Simulation summary

compound; symmetry; method; result
Cs3Cr2Cl9; #194; r2SCAN+U+rVV10; "bulk/shear modulus ratio 1.72; longitudinal sound velocity vL 2.88 km s⁻¹; speed of sound (transverse waves) 1.65 km s⁻¹; mean acoustic wave velocity 1.83 km s⁻¹; TD 179 K; minimum lattice thermal conductivity 0.37 W/mK"
ZrPd3In2; P-3m1; DFT (r2SCAN); "average Bader charge of Zr 1.71 e; average Bader charge of Pd -0.87 e; average Bader charge of In 0.45 e"
Sc3IrIn3Ge2; P-62m; DFT (r2SCAN); "magnitude of e²qQ/h at the In site 275 MHz; highest zero-field quadrupole resonance frequency of the In nuclei 45.0 MHz; main component Vzz of the EFG tensor at Ge -6.63 ×10²¹ V/m²; electric field gradient asymmetry η at the germanium nucleus 0.00; magnitude of e²qQ/h at the Ge site 31.4 MHz; highest zero-field quadrupole resonance frequency of the Ge nuclei 5.24 MHz"
C10H8AgN3O2; #13; r2SCAN+rVV10; "mean Ag Bader volume 20.7 Å³; mean C Bader volume 9.9 Å³; mean O Bader volume 15.2 Å³; mean N Bader volume 12.0 Å³; mean H Bader volume 6.1 Å³"
NbFePd6; P4/mmm; DFT (r2SCAN); volume 14.9 A^3/atom
CrNb2S6; C2/m; r2SCAN+rVV10; "partial DOS of Cr 3d states at EF per eV and Cr atom 0.19; partial DOS of Nb 4d states at EF per eV and Nb atom 0.79; partial DOS of S 3p states at EF per eV and S atom 0.12"
PrCr4Al8; #139; DFT (r2SCAN); "plasma energy 2.06 eV; vF,rms 3.29 ×10⁵ m/s; λ × ρ0 39.6 ×10⁻¹⁶ Ω m²; ħω_p,min 1.68 eV; maximum plasma frequency 2.23 eV; electrical resistivity times electron mean free path (ρ·λ) for transport along the best axis 34.1 ×10⁻¹⁶ Ω m²"
Sr2Ir4InGe3; P-4m2; DFT (r2SCAN); "unscreened plasma energy of the conduction electrons 3.62 eV; lowest principal unscreened plasma frequency 2.73 eV; lowest plasmon energy 13.87 eV; plasmonic quality factor −ε1/ε2 at 633 nm 0.11; total solar absorptance of an opaque surface 43 %; daylight transmission at 10 nm thickness 26 %"